With r²SCAN, we obtain for the (010) surface of Sr4Hf3SnO12 [P-1] (ending in 2 O over SrO and, on the other side, ending in 2 O over Sr2HfSnO2) a mean surface energy γ of 1.47 J m-2, a position of filled surface states above the valence band edge of 0.54 eV, a depth of empty surface states below the conduction band minimum of 1.25 eV and an average isotropic surface stress (positive = tensile) of 0.9 N/m.
With r²SCAN, we obtain for a (11-21)-oriented surface of TiCrP [P-62m, No. 189] (terminated by 2 P, with 2 Ti beneath and, on the other side, CrP-terminated, with Ti beneath) a mean surface energy γ of 1.94 J m-2 and an average isotropic surface stress (positive = tensile) of -0.3 N/m.
With r²SCAN, we obtain for a (100)-oriented surface of Fe2NiPd [P4/mmm, No. 123] (FeNi-terminated, with FePd beneath and, on the other side, FePd-terminated, with FeNi beneath) a mean surface energy γ of 2.24 J m-2 and an average isotropic surface stress (positive = tensile) of 2.0 N/m.
With r²SCAN, we obtain for a (111)-oriented surface of PrTi2Al20 [Fd-3m, No. 227] (terminated by 3 Al, with TiAl3 beneath and, on the other side, Pr-terminated, with 3 Al beneath) a mean surface energy γ of 1.13 J m-2 and an average isotropic surface stress (positive = tensile) of 2.1 N/m.
Calculations on a (0001)-oriented surface of Mo3Te2Se2S2 [P3m1, No. 156] (Se-terminated, with Mo, Se and S beneath and, on the other side, Te-terminated, with Mo, Te and S beneath) with r²SCAN+rVV10 yield a mean surface energy γ of 0.13 J m-2, a cleavage energy of 16.8 meV/Å^2 and an average isotropic surface stress (positive = tensile) of 0.0 N/m.
Calculations on a (012)-oriented surface of Sb2F13 [P-1, No. 2] (F-terminated, with F, Sb, F, F and F beneath and, on the other side, F-terminated, with F, F, Sb, F, F, F and F beneath) with r²SCAN+rVV10 (remark: The work function lies outside the usual range, so it may be wrong) yield a mean surface energy γ of 0.15 J m-2 and an average isotropic surface stress (positive = tensile) of 0.0 N/m.
Calculations on a (100)-oriented surface of YCo2In [Pmma, No. 51] (Co-terminated, with YCoIn beneath and, on the other side, YCoIn-terminated, with Co beneath) with r²SCAN yield a mean surface energy γ of 1.47 J m-2 and an average isotropic surface stress (positive = tensile) of 2.1 N/m.
With r²SCAN, we obtain for the (10-10) surface of TaMnGe [P-62m] (ending in Mn over Ge and, on the other side, ending in TaMnGe over Mn) a mean surface energy γ of 2.08 J m-2 and an average isotropic surface stress (positive = tensile) of 2.6 N/m.